Calculated properties

| compound | symmetry | case | functional | remark | result |
|---|---|---|---|---|---|
| reaction 2 Co(CH2CHCH2)(CO)3(g) + SiHCl3(g) → Co2Si(s) + C2H4(g) + 2 C2H2(g) + 6 CO(g) + 3 HCl(g) | - | - | RPBE//rev-vdW-DF2 | this method missed its lab check, putting depositions too far uphill | electronic contribution to the reaction energy 9.51 eV; free energy change of the reaction at 200 °C, 1 bar of each gas 2.63 eV; free energy change of the reaction at 300 °C, 1 bar of each gas 1.35 eV; free energy change of the reaction at 400 °C, 1 bar of each gas 0.08 eV |
| SrF$_2$ (111) | - | ligand transfer F* + Si(CH3)4 → CH3* + SiF(CH3)3, which hands CH3 to a top Sr atom (originally bonded to 7 F), cell area 1.29 nm² | r2SCAN+rVV10 | not checked against measurements | pre-reaction adsorption energy, negative for a bound state -0.37 eV; ΔE (separated reactants → separated products) 1.51 eV; reaction energy before product desorption, relative to the separated reactants 0.95 eV; desorption energy of the product molecule 0.55 eV |
| amorphous mixed oxide of indium, gallium and zinc in the atomic proportions 2:1:1 | - | O atom (bonded to 1 Ga and 2 Zn at 1.84 to 1.99 Å), no defects, quench #6 | LAK on r2SCAN geometries | such values missed their lab check; a learned potential made the glass | electric quadrupole coupling constant C_Q of the O-17 nucleus 3.78 MHz |
| NiSi | Pnma | antisite disorder, long-range order parameter 0.90, where 1 is ordered and 0 random | PBEsol | - | crystallographic density D$_x$ 6.04 g/cm^3; volume dilatation referred to a perfect lattice of as many sites (uncertain by no less than 0.5 percentage points) 0.7 % |
| Ni in place of one Ru atom 2.3 Å below the stepped Ru(10-15) surface | - | - | BEEF-vdW on rescaled rev-vdW-DF2 geometries | the same calculation in rev-vdW-DF2 missed its lab check on pure metals | substitution energy E$_{sub}$ (Ni from FM bulk Ni, Ru to bulk Ru) 0.29 eV; solute segregation energy (zero at the corresponding site 3.9 Å deep, negative where this site is more stable) -0.06 eV |
| amorphous Ta$_{50}$Si$_{20}$N$_{30}$ | - | non-spin-polarized | PBEsol on rescaled r2SCAN cells | not checked against measurements; a learned potential made the glass | mass density (ρ$_m$) 12.44 g/cm^3 |
| Cl-terminated Si(001)-(2×1) | - | reaction GeH4(g) + Cl* → GeH3* + HCl(g) (exchange with a surface group; the two bonds swap partners) at a surface Ge atom next to Ge, surface supercell of 2.36 nm² | HSE06-D3(BJ)//r2SCAN+rVV10 | not checked against measurements; includes a rearrangement after desorption | desorption energy E$_{des}$ (gaseous product) -0.14 eV |
| atomic Cl adsorbed on α-quartz SiO2(10-10) with 7.6 vicinal silanols per nm² | - | coverage 0.76 per nm² | r2SCAN+rVV10 | - | d$_{min}$(Cl_ads-O_surf) 2.41 Å; smallest H-acceptor separation among surface-donated O-H···Cl hydrogen bonds 2.05 Å |
| clean Si(100)-p(2×2) with buckled dimers | - | intact adsorbed SiH2(NMe2)2, θ = 0.85 nm⁻² | r2SCAN on r2SCAN+rVV10 geometries | partly dissociated, with a bond stretched by over 18% | ΔVL on adsorption with respect to the adsorbate-free substrate -1.23 eV |
| Al(N(CH3)2)2(Me-amd) adsorbed on Al-terminated θ-CuAl2(001) | - | Me-amd: N,N'-dimethylacetamidinate | detailed balance with unit sticking on rev-vdW-DF2 | this method missed its lab check on binding energies | log10 of the rate constant for desorption in s⁻¹ at 200 °C -2.7; log10 of the rate constant for desorption in s⁻¹ at 300 °C 2.0; log10 of the rate constant for desorption in s⁻¹ at 400 °C 5.2 |
| gaseous GeS⁻ | - | doublet, anion of: germanium monosulfide | ωB97X-D3(BJ) | - | Hirshfeld charge of the germanium atom -0.39 e; Hirshfeld charge of the sulfur atom -0.61 e; Hirshfeld spin density on Ge 0.81; Hirshfeld spin density on S 0.19 |
| gaseous HfF3Cl | - | name: chlorotrifluorohafnium | B2GP-PLYP-D3(BJ)//ωB97X-D3(BJ) | not checked against measurements | first vertical ionization energy 12.61 eV; adiabatic ionization potential 12.03 eV; adiabatic electron affinity 0.62 eV; anion VDE 2.23 eV |